{"compound": "Zr3NiRhPtAl3", "space_group": "P-6", "method": "r2SCAN", "magnitude of e²qQ/h at the Ni site [MHz]": 13.3, "highest Ni NQR frequency [MHz]": 6.64, "Vzz at the Rh nucleus [×10²¹ V/m²]": 20.1, "electric field gradient asymmetry η at the rhodium nucleus": 0.00, "Vzz at the Al nucleus [×10²¹ V/m²]": 0.91, "electric field gradient asymmetry η at the aluminum nucleus": 0.82}
{"compound": "monoclinic Fe3Sr8N8", "space_group": "C2/m, #12", "method": "r2SCAN", "stiffness coefficient c46 [GPa]": 2.2}
{"compound": "monoclinic CrFr2H4F10", "space_group": "P21/c, #14", "method": "r2SCAN+U", "calculated minimum direct band gap [eV]": 1.32, "calculated band-gap energy (incl. SOC) [eV]": 1.30}
{"compound": "Na3Ca2NbO6", "space_group": "Fddd", "method": "r2SCAN shifted to the HSE06 gap", "static refractive index n(0)": 1.86, "high-frequency dielectric constant": 3.45, "refractive index at 589 nm": 1.90, "long-wavelength birefringence": 0.025, "optical birefringence at 589 nm": 0.026, "Abbe no.": 32}
{"compound": "V3Rh3Pt2", "space_group": "Pmmm", "method": "r2SCAN", "log-log slope of magnetic moment versus volume": 7.48, "hydrostatic bulk modulus [GPa]": 220}
{"compound": "orthorhombic Ga2NiLa3", "space_group": "Pnma, #62", "method": "r2SCAN", "per-atom electron population of the occupied Ga(4s) states": 1.2, "band center ε_4s − EF of occupied Ga states [eV]": -5.91, "per-atom electron population of the occupied Ga(4p) states": 2.2, "band center ε_4p − EF of occupied Ga states [eV]": -1.27}
{"compound": "orthorhombic AlPtSc", "space_group": "Pnma, #62", "method": "r2SCAN", "Im ε_inter at ħω = 0.5 eV": 45, "Im ε_inter at ħω = 0.75 eV": 53, "Im ε_inter at ħω = 1 eV": 43, "Im ε_inter at ħω = 1.25 eV": 26, "Im ε_inter at ħω = 1.5 eV": 21, "Im ε_inter at ħω = 2 eV": 16}
{"compound": "Sr4Cu3Mn2O4S4", "space_group": "Ibam", "method": "r2SCAN", "PDOS(EF) of strontium 4d orbitals per eV per atom of Sr": 0.003, "PDOS(EF) of copper 3d orbitals per eV per atom of Cu": 0.006, "PDOS(EF) of manganese 3d orbitals per eV per atom of Mn": 0.21, "PDOS(EF) of oxygen 2p orbitals per eV per atom of O": 0.057, "PDOS(EF) of sulfur 3p orbitals per eV per atom of S": 0.009}
{"compound": "monoclinic Cu2La2O5", "space_group": "C2/m, #12", "method": "r2SCAN", "energy separation to the next valence band of the same spin [eV]": 0.01}
{"compound": "rhombohedral Ru4ThY3", "space_group": "R-3m, #166", "method": "r2SCAN", "ρλ figure of merit along the worst transport axis [×10⁻¹⁶ Ω m²]": 15.8}
{"compound": "rhombohedral Ag3LaSe3", "space_group": "R-3, #148", "method": "r2SCAN+rVV10", "B/G": 2.42, "longitudinal wave velocity [km/s]": 3.32, "transverse sound velocity [km/s]": 1.71, "average speed of sound [km/s]": 1.92, "Debye temperature [K]": 197, "κph,min [W m-1 K-1]": 0.44}
{"compound": "zircon-type VErO4", "method": "r2SCAN", "avg. Bader vol. (Er) [Å3]": 12.1, "avg. Bader vol. (V) [Å3]": 7.4, "avg. Bader vol. (O) [Å3]": 14.5}
{"compound": "tetragonal BeAg2Br4", "space_group": "I-42m, #121", "method": "r2SCAN+rVV10", "electron band mass [mₑ]": 0.32}
{"compound": "triclinic C17H15ClO5", "space_group": "P-1, #2", "method": "r2SCAN+rVV10", "effective mass mn* for electrons 5° away from the a axis [mₑ]": 2.6, "electron effective mass me* at 10° to [011] [mₑ]": 5.3}
{"compound": "Mg3NbFe8", "space_group": "R3m", "method": "r2SCAN", "ρλ figure of merit along the worst transport axis [×10⁻¹⁶ Ω m²]": 17.2, "charge-current spin polarization Pj [%]": 58}
{"compound": "KCaFeCl5", "space_group": "C2/c", "method": "r2SCAN+U+rVV10", "magnetic moment per atom [μB per atom]": 0.00}